First-principles data

NaGe2N3 (Cmc21) was studied in DFT (r2SCAN), where its compression modulus equals 152 GPa.